DFT results

At the DFT (PBE) level, La₃O₂S₂ [R-3m] shows a shear modulus of elasticity of 45.7 GPa and a Young's modulus E of 117 GPa.
At the r²SCAN+rVV10 level, CuGaO3 [C2/m] shows an atomic volume of 10 Å3/atom.
According to r²SCAN+U, CrCO₃ [P2₁/m] has a magnetic moment of 0.0 μB/atom.
At the r²SCAN+U, harmonic level, V₂O(PO₄)₂F₂ [I4mm] shows a r2SCAN+U frequency of the lowest zone-center optical mode (imaginary reported as negative) of 35 1/cm, a r2SCAN+U wavenumber of the highest optical mode at Γ excluding the non-analytical term of 1146 1/cm, a lowest vibrational frequency among modes that double the unit cell (r2SCAN with Hubbard U, negative for an unstable mode) of 34 1/cm, an imaginary soft-mode frequency from r2SCAN with a Hubbard U correction (most negative value, 0 if none) of 0 1/cm, a highest lattice vibrational frequency from r2SCAN with a Hubbard U correction of 1193 1/cm and an average vibrational frequency from r2SCAN with a Hubbard U correction of 477 1/cm.